First-principles data

formula  space group  system  method  remark  result
In2Ga2AlP5  #160  (11-20)-oriented surface, 4.0-Å-thick slab  DFT-r2SCAN  doubtful: it includes the strain energy of another functional's geometry  surface energy 0.64 J/m²
ZrTiPt2Si2  #31  (100)-oriented surface, 3.8-Å-thick slab  DFT-PBEsol  -  surface energy 2.34 J/m²
Ba2SnPbHf4O12  #25  -  DFT-PBE  doubtful  mean distance from Pb to its nearest neighbour 2.391 Å
TiTaO4  Cmmm  Bi substituting for Ta, under -1% of biaxial strain in the (100) plane ({110} on the underlying tetragonal axes), 1 in 4  WC  doubtful: it includes the strain energy of another functional's geometry  substitution energy 5.36 eV